{"compound": "rhombohedral ordered Al₁.₅Ga₀.₅S₃", "space_group": "R3", "method": "PBE0@PBE", "theoretical smallest direct gap [eV]": 3.820}
{"compound": "NaTaO2S", "space_group": "P4/mmm", "method": "r²SCAN", "theoretical smallest direct gap [eV]": 1.764}
{"compound": "tetragonal GeZrO₃", "space_group": "P4mm", "method": "MACE-MPA-0 (machine-learned potential)", "formation energy [eV per atom]": -2.37}
{"compound": "tetragonal TiNbO₄", "space_group": "I-4m2", "method": "PBEsol", "density of states within about 0.2 eV of the Fermi level [states/eV per atom]": 0.585, "spin polarisation near the Fermi level [%]": 55.39, "largest spin moment on one atom [μB]": 0.391}
{"compound": "Ga4NAs3", "space_group": "Cmmm", "method": "LDA", "theoretical band gap [eV]": 0.00}
{"compound": "trigonal Cs₂PtC₂", "space_group": "P-3m1", "system": "-2.25% (10-10) biaxial strain, out-of-plane dimension fixed", "method": "PBE", "remark": "doubtful", "hole mass (harmonic mean over directions) [m_e]": 0.315}
{"compound": "laurite (ruthenium disulphide)", "method": "GW (G0W0@PBEsol)", "theoretical smallest direct gap [eV]": 0.781, "measured": "smallest direct gap 1.85 eV"}
{"compound": "tetragonal YPt₂Si₂", "space_group": "P4/nmm", "method": "SCAN", "remark": "doubtful: it includes the strain energy of another functional's geometry", "formation energy [eV per atom]": -1.34}
{"compound": "ScH2F", "space_group": "P4/mmm", "method": "PBEsol", "hole mass (harmonic mean over directions) [m_e]": 0.630, "shear modulus (Hill average) [GPa]": 26.62, "Young's modulus (Hill average) [GPa]": 69.22, "elastic constant C11 [GPa]": 119.0, "elastic constant C12 [GPa]": 4.01}
{"compound": "orthorhombic Pd₃Nb₂Se₈", "space_group": "Pbam", "system": "-2% (001) biaxial strain", "method": "PBEsol", "theoretical smallest direct gap [eV]": 0.535}
{"compound": "monoclinic ordered Sn₀.₅Si₀.₅S₂", "space_group": "C2", "method": "PBEsol", "volume [Å³ per atom]": 26.7}
{"compound": "wurtzite Si₀.₅Ge₀.₅", "space_group": "P6₃mc", "method": "PBEsol", "volume [Å³ per atom]": 21.2}
{"compound": "AgCuAl", "space_group": "R3m", "method": "PET-OMAD-S (machine-learned potential)", "elastic constant C44 [GPa]": 46.00, "Poisson's ratio (Hill average)": 0.331, "longitudinal speed of sound in a polycrystal [km/s]": 4.775, "transverse speed of sound in a polycrystal [km/s]": 2.402, "elastic Debye temperature [K]": 328.9}
{"compound": "monoclinic Mg₁₀TlGa", "space_group": "C2", "method": "PBE", "lattice constant a [Å]": 10.80, "lattice constant b [Å]": 5.512, "lattice constant c [Å]": 9.547, "density [g/cm³]": 3.186, "mean distance to the nearest neighbour [Å]": 3.092, "β of the conventional cell [°]": 108.5}
{"compound": "La2AuZn", "space_group": "P4/mmm", "system": "+0.8% biaxial strain in the (001) plane", "method": "PBE", "strain normal to the (001) plane [%]": -0.803}
{"compound": "metallic rhodium", "method": "vdW-DF-cx", "elastic constant C44 [GPa]": 208.4, "measured": "C44 184 GPa (single crystal)"}